| crystal | symmetry | method | formation energy [eV atom⁻¹] |
|---|---|---|---|
| Cs2CdZn2O4 | C2/m | DFT (r2SCAN) | -1.42 |